DFT results

Task: estimate the HSE06-D3(BJ)//r²SCAN+rVV10 result for the etch step (*CH2)2(*O)SiF + HF(g) + NH3(g) → (*CH2)2SiF2 + *OH + NH3(g) (HF breaking the Si-O back bond, with NH3 as the proton's relay; CH2 in place of two of the site's O neighbours) on α-cristobalite SiO2(101) with 4.9 single silanols per nm² (1.63 nm² cell).
Answer: calculated initial thin-slab band gap including surface states 7.10 eV, slab valence band maximum (VBM) including surface states, relative to vacuum, before reaction -8.38 eV, E_LUMO − E_vac of the slab before reaction -1.28 eV, calculated post-step slab gap (thin slab, incl. surface states, free of gaseous products) 7.21 eV, E_HOMO − E_vac of the slab (after the step, any gaseous product desorbed) -8.52 eV and E_LUMO of the reacted slab (E_vac = 0, any gas product removed) -1.31 eV

Task: estimate the HSE06-D3(BJ)//r²SCAN+rVV10 result for the etch step (*Ge)(*GeH)2GeF + HCl(g) → (*GeH)2GeClF + *GeH (HCl breaking the Ge-Ge back bond) on H/Ge(110) at a coverage of one H on every top-layer Ge atom (A_cell = 1.36 nm²) (remark: its k-points omit Γ, so the gap may be too wide).
Answer: calculated initial thin-slab band gap including surface states 2.48 eV, slab valence band maximum (VBM) including surface states, relative to vacuum, before reaction -5.36 eV, E_LUMO − E_vac of the slab before reaction -2.88 eV, calculated thin-slab band gap including surface states at the transition state 1.77 eV and calculated energy gap E_g of the thin slab with its surface states after reaction, before product desorption 2.48 eV

Task: estimate the HSE06-D3(BJ)//r²SCAN+rVV10 result for the reaction Ga(CH3)3(g) → Ga(CH3)2* + CH3* (dissociative adsorption) at the two atoms of one dimer (bare Si and bare Si) on otherwise Cl-covered Si(001)-2×1 (2.36 nm² cell) (remark: its k-points omit Γ, so the gap may be too wide).
Answer: calculated band gap of the thin slab before the reaction step (surface states included) 1.56 eV, highest occupied orbital energy E_HOMO of the unreacted slab (vacuum level at zero) -6.32 eV, vacuum-referenced LUMO level of the slab prior to the reaction -4.76 eV and calculated band gap E_g of the thin slab with its surface states in the product-adsorbed configuration 2.28 eV

Q: What does HSE06-D3(BJ)//r²SCAN+rVV10 give for the reaction GeCl4(g) + H* → GeCl3* + HCl(g) (exchange with a surface group; the two bonds swap partners) at a surface Ge atom next to Ge on H-covered Si(001)-2×1 (2.36 nm² cell) (remark: its k-points omit Γ, so the gap may be too wide)?
A: The calculated band gap of the thin slab before the reaction step (surface states included) is 2.42 eV, the highest occupied orbital energy E_HOMO of the unreacted slab (vacuum level at zero) is -5.62 eV, the vacuum-referenced LUMO level of the slab prior to the reaction is -3.20 eV, the calculated gap between the highest occupied and lowest unoccupied levels of the reacted thin slab (surface states included, any gaseous product removed) is 2.42 eV, the energy of the slab's highest occupied state with respect to vacuum after reaction and desorption of any gaseous byproduct is -5.97 eV and the E_LUMO − E_vac of the slab after reaction, with any gaseous byproduct removed is -3.55 eV.

Q: What does r²SCAN+rVV10 give for the etch step (*N)SiF3 + HF(g) → *NH + SiF4(g) (HF breaking the last Si-N back bond, with a neighbouring group of the surface as the proton's relay; once the site has reacted with 2 HF) on amorphous Si₃N₄ slab bearing 4.3 NH₂ and 4.3 NH per square nanometer of surface (initial d(Si-F) = 1.57, 1.58, 1.59 Å and d(Si-N) = 1.68 Å at the reacting Si, 1.68 Å bond broken, cell area 1.16 nm²) (remark: its edge-sharing tetrahedra may be unusually reactive; one patch of a glass that a learned potential made; one site of one small amorphous model; the reference surface relaxed to a lower form; the surface is metastable, as it has a lower form)?
A: The calculated post-step slab gap (thin slab, incl. surface states, free of gaseous products) is 3.90 eV.

Task: estimate the HSE06-D3(BJ)//r²SCAN+rVV10 result for the reaction NH3 → NH2* + H* (dissociative adsorption) on clean monoclinic HfO₂ (1̄11) surface (A_cell = 1.31 nm²).
Answer: calculated band gap of the thin slab before the reaction step (surface states included) 5.62 eV, highest occupied orbital energy E_HOMO of the unreacted slab (vacuum level at zero) -7.55 eV, vacuum-referenced LUMO level of the slab prior to the reaction -1.94 eV, calculated band gap of the thin slab at the transition state (surface states included) 5.18 eV and calculated band gap E_g of the thin slab with its surface states in the product-adsorbed configuration 4.82 eV

Task: estimate the r²SCAN+rVV10 result for the reaction Ti(OiPr)4 → Ti(OiPr)3* + OiPr* (dissociative adsorption) on bare monoclinic ZrO2(-111) (1.33 nm² cell) (remark: the saddle covers only a later part of the step).
Answer: calculated band gap of the thin slab at the transition state (surface states included) 3.46 eV